Computed values

1. tetragonal VZr4N4 (I4/m, #87): PET-OMat-S (machine-learned potential) (remark: without LO-TO splitting) highest phonon wavenumber at q = 0 (without LO–TO splitting) 578 1/cm
2. orthorhombic AlHgNb4C2 (Amm2, #38): PBEsol near-Fermi-level density of states (DOS, window half-width ≈ 0.4 eV) 0.404 states/eV per atom
3. Au2Ag3 (Immm), (010) surface, 8.2 Å film: EAM (force field) γ_surf 1.01 J m-2
4. trigonal Al3InPAs3 (P3m1, #156), (11-20) slab, 4.0 Å film: r2SCAN E_vac − E_VBM 5.90 eV
5. LiAuH2 (R-3m), (10-10) surface, 9.1 Å film: HSE06 E_vac − E_VBM 4.62 eV
6. trigonal Al3Ru6TaTi2 (P-3m1, #164), neutral Ru vacancy (next to 4 Al and 4 Ti), 36-atom cell: r2SCAN near-Fermi-level density of states (DOS, window half-width ≈ 0.4 eV) 0.558 states/eV per atom
7. triclinic Fe10PtMn (P1, #1): r2SCAN (remark: doubtful: it includes the strain energy of another functional's geometry) E_form 0.38 eV/atom
8. monoclinic V3NbO8 (C2/m, #12): r2SCAN near-Fermi-level density of states (DOS, window half-width ≈ 0.4 eV) 0.291 states/eV per atom, spin polarization near E_F 81.14 %, maximum atom-resolved spin moment 2.094 Bohr magnetons